Calculated properties

polar orthorhombic Pca2₁ Hf0.5Zr0.5O2 with an O vacancy at the 180° domain wall on (010), DW with no tetragonal-mode reversal or polar-layer shift, alternating (001) cation planes, charge state +2, 3-coordinate O site at (0.25, 0.75, 0.25) of the nonpolar parent, 53 Å² of DW per defect, DW migration with O kept inside its cation tetrahedron; PBEsol on r²SCAN+rVV10 geometries (remark: not checked against measurements; the wall slides freely from some places; uncorrected for its images' field, which can attract the wall); highest overall climb for the wall to pass the defect (easier direction): 0.649 eV; highest overall climb for the wall to pass the defect (harder direction): 0.650 eV
Y_Zr–V_O pair at the 180° (100) DW in polar o-phase ZrO2 (Pca2_1), with the tetragonal pattern reversed and the polar layers in register, charge +1, defect at (0, 0, 0) and (-0.25, -0.25, 0.25) of the non-polar parent's cell, 3-fold O site, one defect per 51 Å² of wall, wall moving with oxygen crossing the cation plane; HSE06 on r²SCAN+rVV10 geometries (remark: not checked against measurements; the wall slides freely from some places; uncorrected for its images' field, which can attract the wall); highest overall climb for the wall to pass the defect (easier direction): 1.278 eV; highest overall climb for the wall to pass the defect (harder direction): 1.349 eV
interstitial O at the 180° domain wall on (010) in polar orthorhombic (Pca21) HfO2, tetragonal mode in phase across the wall, in-register polar layers, -2 charge state, defect position (0, 0, 0.5) in nonpolar parent cell units, one defect every 53 Å² of wall, non-crossing wall motion (O within its cation tetrahedron); r²SCAN+rVV10 (remark: not checked against measurements; the defect partly reverses its neighbours; the defect changes its form as the wall passes; a layer can be half reversed, so the wall's places are only nominal; the extra O can hold its layer partly reversed; the wall slides freely from some places; uncorrected for its images' field, which can attract the wall); highest overall climb for the wall to pass the defect (easier direction): 0.590 eV; highest overall climb for the wall to pass the defect (harder direction): 0.591 eV
Sr in place of Hf paired with a vacancy of O at the 180° domain wall on (010) in polar orthorhombic (Pca21) Hf0.5Zr0.5O2, with the tetragonal pattern kept and the polar layers in register, cations ordered in planes that alternate along c, charge 0, defect at (0, 0, 0) and (0.25, -0.25, 0.25) of the non-polar parent's cell, 3-fold O site, one defect per 53 Å² of wall, wall moving with oxygen staying in its cation tetrahedron; HSE06 on r²SCAN+rVV10 geometries (remark: not checked against measurements; the defect partly reverses its neighbours; the defect changes its form as the wall passes; a layer can be half reversed, so the wall's places are only nominal; the wall slides freely from some places; a lower form on the path isn't counted; a well on the path isn't counted; an upper bound); highest overall climb for the wall to pass the defect (easier direction): 0.651 eV; highest overall climb for the wall to pass the defect (harder direction): 1.647 eV